According to r²SCAN+rVV10, monoclinic Tl3PbPu2Te6 (space group C2/m) has a calculated band gap with spin-orbit coupling of 0.00 eV.